## a Ge vacancy near the interface of SiO2 on Si0.75Ge0.25(110) strained to Si, 4.8 Å into the Si0.75Ge0.25 from interface 1, at a site bonded to 1 Ge + 3 Si
TASK results
remark: one site in one model; one charge is only metastable; the defect moves or rebonds away from this site; its rebonding leaves an atom further out short of a bond; not converged with the cell's size; the same calculation in HSE06 missed its lab check
(-2/-3) charge transition level above the VBM of Si₀.₇₅Ge₀.₂₅: 1.08 eV
(-3/-4) charge transition level above the VBM of Si₀.₇₅Ge₀.₂₅: 1.23 eV

## layered perovskite Sr₅Ti₄O₁₃ (Ruddlesden-Popper) with 2 La in place of Sr and 2 Al in place of Ti for every 2 formula units, lowest-energy arrangement found, stress-free, in P1̄, axes from the undistorted RP structure with a ≤ b
PBEsol on r2SCAN+rVV10 geometries results
remark: this method missed its lab check; its symmetry isn't settled
ε∞ along a: 5.40
ε∞ (E ∥ b): 5.40
ε∞ along c: 5.21

## the reaction Rh(CH2CHCH2)(CO)2* → Rh(CH2CHCH2)(CO)* + CO* on Al/Rh-terminated RhAl(110) precovered with 5.9 CH3 per nm², 1.01 nm² cell
optB88-vdW//rev-vdW-DF2 results
remark: the same calculation in rev-vdW-DF2 missed its lab check on clean surfaces' barriers; the saddle has no imaginary mode on a rigid slab
barrier height from the adsorbed reactant to the transition state: 0.35 eV
transition-state energy relative to the gas-phase reactant: -1.75 eV
coverage-induced shift of the transition-state energy from its clean-surface value, both relative to the gas phase: 0.88 eV

## bare Si(111)-(2×2) with adatoms and rest atoms, etch step SF6(g) → 2 F (each on 1 Si) + SF4 (near the surface, with no covalent bond to it), with the surface's Si-Si parted (SF6 breaking its S-F bond), in-plane supercell area: 1.54 nm2
transition-state theory on r2SCAN+rVV10 results
remark: not checked against measurements
log10 of the rate per empty site in s⁻¹ for gas-phase reactant at 1 Torr crossing the barrier at 25 °C: -2.5
log10 of the rate per empty site in s⁻¹ for gas-phase reactant at 1 Torr crossing the barrier at 250 °C: 0.2
log10 of the rate per empty site in s⁻¹ for gas-phase reactant at 1 Torr crossing the barrier at 600 °C: 1.9
log10 of the rate constant (s⁻¹) from the adsorbed state at 25 °C: 3.8
log10 of the rate constant (s⁻¹) from the adsorbed state at 250 °C: 8.0
log10 of the rate constant (s⁻¹) from the adsorbed state at 600 °C: 10.3